| formula | space group | case | method | remark | result |
|---|---|---|---|---|---|
| aluminium nitride (AlN) | P63mc, no. 186 | deformation-type intrinsic stacking fault (I2) on (0001), 2% in-plane biaxial tension (strain), periodic images 49 Å apart | TASK on r2SCAN geometries | not checked against measurements | theoretical band gap narrowing 0.532 eV; valence band edge relative to the perfect crystal's 0.100 eV; conduction band edge relative to the perfect crystal's -0.432 eV |
| a-SiBCN containing 8 at.% H (Si28B24N54C8H10 cell) | - | one CH4 molecule, at one cell's bottleneck, in a ring of 3 Si, 4 B, 1 C and 6 N atoms, centred 1.37 Å from the nearest atom of the undisturbed glass, closest contact H to H 1.90 Å, at the transition state | r2SCAN+rVV10 | the glass is a bond-switching model; for the intact gas, which may also react with the glass | Bader charge of the molecule -0.02 e; longest bond length in the molecule 1.087 Å; largest displacement of an atom of the glass 1.09 Å; strain energy of the glass 1.64 eV |
| gaseous SiF3(OH) | - | name: trifluoro(hydroxy)silane | ωB97M-V without VV10//ωB97X-D3(BJ) | - | dipole moment 2.12 D |
| oxygen vacancy (V_O) in low-density amorphous InGaZnO4 (ρ = 4.75 g/cm³) | - | 168-atom supercell, sample 4 | HISS + transition-state theory with r2SCAN prefactors | a learned potential made the glass; not checked against measurements; corrected for the glass's own relaxation | log10 of the defect's diffusivity in cm²/s (at 100 °C, Fermi level at the conduction band minimum, with trapping at charge 0) -31.2; log10 of the defect's diffusivity in cm²/s (at 200 °C, Fermi level at the conduction band minimum, with trapping at charge 0) -24.8; log10 of the defect's diffusivity in cm²/s (at 300 °C, Fermi level at the conduction band minimum, with trapping at charge 0) -20.6; log10 of the defect's diffusivity in cm²/s (at 400 °C, Fermi level at the conduction band minimum, with trapping at charge 0) -17.6 |
| hcp Ru (11-23)[1-100] symmetrical tilt grain boundary containing Cu | - | replacing Ru, 3.63 solute atoms per nm² | LAK + Landauer transport | the same calculation in r2SCAN missed its lab check on pure metals' clean boundaries; may not be converged | specific resistance added to the clean boundary's -0.014 fΩ m²; specific resistance 0.643 fΩ m²; mean electron reflection probability 52.9 %; Landauer conductance per area 0.8228 ×10¹⁵ S/m² |
| Pt | Fm-3m | inclusion of four hexagonally stacked layers on (111), both faces together | r²SCAN | not checked against measurements | fault energy 707 mJ/m²; fault energy before relaxation 788 mJ/m² |
| wurtzite zinc monoxide | - | interstitial Cr atom (Cr_i) | r²SCAN | - | distance from the Cr atom to its nearest neighbour, O (charge +3) 1.92 Å |
| zinc-blende SiGe | F-43m | interstitial Ge, an ordered alloy, charge +1, spin 1/2, about Cs symmetry, nucleus: Si with 4 Ge at 2.40 to 2.51 Å and 1 Si at 2.44 Å, 2.44 Å from the atom with the most spin, mean of 2 alike | r2SCAN on HSE06 geometries | this charge is never the stable one | net spin on the atom (in its Voronoi cell) 0.038 electrons |